Computed values

PS2 (C2, no. 5) by rVV10 (remark: without LO-TO splitting) -> top zone-centre optical mode 468 cm-1
SnReS4 (R3m, no. 160) by HSE06+D3(BJ) -> calculated bandgap energy 0.00 eV
Nb7Ge (Pm-3) by DFT-r2SCAN -> Hill-averaged Poisson ratio 0.324, aggregate compressional wave velocity VP 5.676 km s⁻¹, transverse sound velocity vt of the polycrystalline aggregate 2.899 km s⁻¹, ΘD (elastic) 370.8 K
CrB-type TaB, uniaxial strain ε = -0.75% along [001] by DFT-HSE06 -> N(E) within ~0.2 eV of EF 0.188 states/eV per atom, ⟨vF⟩ 7.322 10⁵ m/s, strain-induced change in total energy 0.992 meV per atom, uniaxial stress (tension positive) -3.881 GPa